{"formula": "alpha-cristobalite SiO₂ (101) surface carrying 4.9 × 10¹⁴ single silanols/cm²", "case": "band of the C-O stretch of CO bonded to Ru (the higher in wavenumber of 2 such; one mode per cell) at the reacting site after the step Ru(chd)(CO)3 → Ru(chd)(CO)2* + CO (chd = 1,3-cyclohexadiene), cell area 1.6 nm²", "xc": "r2SCAN+rVV10", "remark": "such values missed their lab check in r2SCAN+rVV10; the product may have lower forms", "harmonic vibrational wavenumber ν̃ [cm^-1]": 1998, "harmonic wavenumber with deuterium substituted for hydrogen [cm^-1]": 1997}
{"formula": "rock-salt MgO with 8 Zn for Mg in 16 formula units", "case": "one quasi-random cell, stress-free, space group P1, pseudocubic axes a ≤ b ≤ c", "xc": "r2SCAN+rVV10", "remark": "this method missed its lab check", "frequency of the soft mode polarized along a [cm^-1]": 376, "b-axis soft-mode frequency [cm^-1]": 341, "soft TO mode frequency for E ∥ c [cm^-1]": 350, "relative contribution of the soft mode to the lattice dielectric constant along a": 0.19, "relative weight of the soft mode in the phonon part of the permittivity (E ∥ b)": 0.12, "fraction of the c-axis ionic permittivity due to the soft mode": 0.15}
{"formula": "a-GaZnO (Ga:Zn = 1:5)", "case": "Zn atom (bonded to 3 O; to 4 O without the defect; 2.29 Å from the defect) at an O vacancy (charge +2; the missing O was bonded to 1 Ga and 2 Zn; nearest metals Zn at 2.2 Å, Zn at 2.3 Å, Ga at 2.7 Å, Ga at 3.1 Å and Zn at 3.3 Å)", "xc": "HSE06 on r2SCAN geometries", "remark": "such values missed their lab check; a learned potential made the glass; includes a lasting rearrangement of the glass", "C_Q (e²qQ/h) of ⁶⁷Zn [MHz]": 54.5}
{"formula": "the reaction AlH3(N(CH3)3)* → AlH3* + N(CH3)3* on Mo(110) precovered with 5.3 I per nm²", "case": "1.12 nm² cell", "xc": "r2SCAN+rVV10//rev-vdW-DF2", "remark": "the same calculation in rev-vdW-DF2 missed its lab check on clean surfaces' barriers; the layer rearranges into a higher form than its reference, and a lower one may exist; no saddle, and the path may rise further", "maximum energy along the proposed reaction path, relative to the gas-phase reactant [eV]": -0.98}